Simulation summary

DEVSIM, from AMSET on HSE06's bands run on gallium arsenide (GaAs), carriers: electrons, level: amset-hse06, length: 16, thickness: 5, oxide: 1, gates: 2, supply: 0.7, off: -8 finished: on-state drain current per unit width of the n-channel device = 1471 μA/μm